## α-cristobalite SiO2(101) with a single-silanol density of 4.9 nm⁻², band of the symmetric C-H stretch of CH3 bonded to C (mixed with the antisymmetric C-H stretch of CH3 bonded to N; one mode per cell) at the reacting site before the step O-Hf(NEtMe)(OH)2* + H2O → O-Hf(OH)3* + HNEtMe (earlier: Hf(NEtMe)4 binds at O-H and loses NEtMe as HNEtMe, then H2O replaces the grafted group's NEtMe with OH, releasing HNEtMe (twice)), simulation cell of 1.6 nm²
DFT-PBEsol results
remark: not checked against measurements
IR intensity per cell with the field normal to the surface: 0.5 km/mol